Calculated properties

crystal & space group & case & functional & calculated band-gap energy [eV] \\
\hline
Ga$_{2}$AlBP$_{4}$ & Amm2, orthorhombic & -4.5% [010] uniaxial strain, lateral dimensions fixed & HLE16 & 1.34 \\
BaPt$_{2}$Ga$_{2}$ & I4/mmm, tetragonal & at the lattice parameters of BaAu$_{2}$Ga$_{2}$ & r2SCAN & 0.00 \\